First-principles data

1. Mg3HgTe4 in P-43m, +3% uniaxial strain along [001], other dimensions held: r2SCAN theoretical direct gap E_g,dir 1.459 eV